RPBE predicts that the B2 FeRh(110) surface (6.3 Å film) has an electron work function of 4.5 eV.
RPBE predicts that a sheet of HfSnSe4 has an electron work function of 5.9 eV.
PBEsol+D3(BJ) gives the AgCu2Sn(100) surface [Ama2] (6.7 Å film) an electron work function of 4.6 eV.
GGA-PBE gives a (100) film of TaTiSi2 (about 10 Å thick (on the ordered crystal's own axes), with Zr for the outermost Ti) an electron work function of 3.9 eV.